DFT results

formula, space group, system, theory, result
GeNO2, Pm, "neutral Ge vacancy (site 1 of 2), 32-atom cell", GW (G0W0@r2SCAN), calculated gap between the highest occupied and lowest unoccupied levels 3.202 eV
Hg₂Ge₂PAs₃, "C2, monoclinic", "S substituting for As (S(As)) (site 2 of 2), 8.33% S", PBEsol, calculated gap between the highest occupied and lowest unoccupied levels 0.000 eV
PbSnSSe, P2/m, -, vdW-DF3-opt2, calculated gap between the highest occupied and lowest unoccupied levels 0.000 eV
ScGeSb₃Te₇, "P3m1, trigonal", "Br substituting for Te (Br(Te)) (site 6 of 7), 1 in 28", rVV10, calculated gap between the highest occupied and lowest unoccupied levels 0.000 eV
Cs2V5O13, I4mm, "Cl substituting for O (site 4 of 4), 1 in 26", r2SCAN, calculated gap between the highest occupied and lowest unoccupied levels 0.543 eV
HgCrF₆, "R3̄, rhombohedral", "neutral Ar in an interstitial position (Arᵢ), 32-atom cell", B1WC, calculated gap between the highest occupied and lowest unoccupied levels 2.143 eV; total spin magnetic moment of the cell 8 Bohr magnetons; maximum local spin moment 1.916 Bohr magnetons
fluorite calcium fluoride, -, "Ni substituting for Ca (Ni(Ca)), 1 in 8", B3LYP, calculated gap between the highest occupied and lowest unoccupied levels 3.927 eV; total spin magnetic moment of the cell 2 Bohr magnetons; maximum local spin moment 1.836 Bohr magnetons
Pb₅SnS₅Se, "P3m1, trigonal", "Cl substituting for Se (Cl(Se)), 1 in 4", r2SCAN+rVV10, calculated gap between the highest occupied and lowest unoccupied levels 0.000 eV